Calculated properties

We ran PBEsol on HSE06 geometries on a defect pair of In replacing Ga and Cd replacing Ga (InGa–CdGa) in gallium(III) nitride (charge +1, spin 1, about C1 symmetry, nucleus: N with 3 Ga at 1.94 to 1.96 Å and 1 Cd at 2.19 Å, with the most spin) and found that its ¹⁴N isotropic hyperfine coupling constant is 3.34 MHz, its ¹⁴N dipolar HFCC A_dip (A∥ = A_iso + 2A_dip) is 4.36 MHz, its ¹⁴N NQCC is 0.63 MHz and its local spin population from Voronoi analysis is 0.227 electrons.
We ran r2SCAN on HSE06 geometries on a defect pair of Li replacing Al and Hf replacing Al (LiAl–HfAl) in aluminum nitride (charge +1, spin 1, about Cs symmetry, nucleus: N with 2 Al at 1.85 Å, 1 Li at 1.98 Å and 1 Hf at 1.99 Å, 3.22 Å from the atom with the most spin) (remark: in a test radical the isotropic part was over 25% off the all-electron value) and found that its ¹⁴N isotropic hyperfine coupling constant is 4.12 MHz and its ¹⁴N dipolar HFCC A_dip (A∥ = A_iso + 2A_dip) is 1.70 MHz.